Computed values

| Formula | Symmetry | System | Theory | Remark | Result |
|---|---|---|---|---|---|
| iron oxyfluoride (FeOF) | Pca2₁ | transition: Néel | r2SCAN linear response, mean field | - | mean-field T_N from linear-response exchange constants 1166 K |
| Na₄Co₂Ge₃O₁₀ | C2/m | - | r2SCAN+U | - | enthalpy of formation -1.83 eV/atom |
| nickel iron sulfide (Ni₁₁Fe₄S₁₆) | P3̄m1 | - | r²SCAN | - | enthalpy of formation -0.47 eV/atom |
| barium europium bismuth oxide (Ba₂EuBiO₆) | P1̄ | - | r2SCAN+rVV10 | - | volumetric mass density 7.55 g/cm^3; energy relative to competing phases -86 meV atom⁻¹; E_coh 5.21 eV/atom |
| titanium nickel zinc silicide (Ti₃Ni₃ZnSi₂) | P6̄2m | - | r²SCAN | - | bulk modulus B 172 GPa |
| β-sodium manganese dioxide | - | - | r2SCAN+U | - | enthalpy of formation -2.05 eV/atom |
| intermetallic NaPt₃Tl₂ | P6₃/mmc | - | r2SCAN+rVV10 | - | volume 21.1 Å³/atom |
| potassium dysprosium nickel oxide (KDy₂NiO₅) | C2/m | - | r²SCAN | 4f moments left out | net magnetic moment μ 0.08 μB per atom |
| platinum aluminum oxide (PtAlO₂) | R3̄m | - | PBE | - | volume 10.7 Å³/atom |
| C₂H₆OSe | P1̄ | - | r2SCAN+D4 | - | enthalpy of formation -0.20 eV/atom |
| Cr2AsP3 | Pm | - | r2SCAN+rVV10 | - | volumetric mass density 4.82 g/cm^3; energy relative to competing phases 32 meV atom⁻¹; E_coh 3.92 eV/atom |
| lead chromium osmium oxide (Pb₂CrOsO₆) | P4/mmm | - | r2SCAN linear response, mean field | - | mean-field T_N from linear-response exchange constants 865 K |